First-principles data

aqueous [Ni(C2H2N3)(H2O)5]⁺, octahedral, triplet, ligand bound by 1 ring N; ligand, in any protonation state: 1,2,3-triazole / B3LYP-D4/C-PCM with no outer waters / nickel–ring nitrogen bond length 2.009 Å / d_min(Ni–OH2) 2.093 Å / maximum Ni–O(water) bond length 2.118 Å
aqueous species Ni(C2H3N3)(H2O)5²⁺, octahedral, triplet, ligand bound by 1 ring N, protonated at ring N; ligand, in any protonation state: 1,2,3-triazole / B3LYP-D4/C-PCM with no outer waters (remark: a structure keeps a stray imaginary mode) / nickel–ring nitrogen bond length 2.057 Å / Ni–OH2 bond length 2.098 Å